Calculations on a single Co adatom on Cu(111) with Ta in a quarter of its top layer with r²SCAN+rVV10 (remark: the adatom is metastable, as it's lower once it enters or rearranges the surface; functionals disagree on its spin; the added element's arrangement is assumed) yield a distance to the nearest Cu atom (at its lowest site) of 2.34 Å, a height above the clean surface's outermost atom (at its lowest site) of 1.62 Å, a Bader charge (at its lowest site) of -0.05 e and a magnitude of its Hirshfeld spin moment (at its lowest site) of 1.84 μB.

Calculations on a single Ru adatom on one pseudomorphic layer of Cu grown on Pt(111) with r²SCAN+rVV10 (remark: functionals disagree on its spin; the added element's arrangement is assumed) yield a distance to the nearest Cu atom (at the easiest hop's saddle) of 2.36 Å, a height above the clean surface's outermost atom (at the easiest hop's saddle) of 1.63 Å, a Bader charge (at the easiest hop's saddle) of 0.04 e and a magnitude of its Hirshfeld spin moment (at the easiest hop's saddle) of 2.60 μB.